DFT results

Compound & Case & Theory & Remark & QCC C_Q for Zn-67 [MHz] \\
\hline
amorphous InGaZnO4 (cooled at 270 K/ps) & Zn atom (bonded to 4 O; to 6 O without the defect; 2.03 Å from the defect) at an O vacancy (charge 0; the missing O was bonded to 2 In and 2 Zn; nearest metals In at 1.4 Å, Zn at 2.0 Å, Zn at 2.0 Å, Zn at 3.3 Å and Ga at 3.3 Å) & LAK on r²SCAN geometries & such values missed their lab check; a learned potential made the glass; the structure isn't a minimum in HSE06; includes a lasting rearrangement of the glass & -9.1 \\